DFT results

3C-GaP, O interstitial (O_i), charge-neutral by HSE06 (remark: rough, as an atom is too loosely held to be harmonic) → radial force constant of the shortest O–P pair 32.4 eV/Å², radial force constant of the shortest O–Ga pair 15.1 eV/Å², bond-stretching force constant between oxygen and its 2nd closest gallium atom 0.7 eV/Å², bond-stretching force constant between oxygen and its 2nd closest phosphorus atom 2.0 eV/Å², O–P stretching force constant for the 3rd nearest P atom 1.7 eV/Å²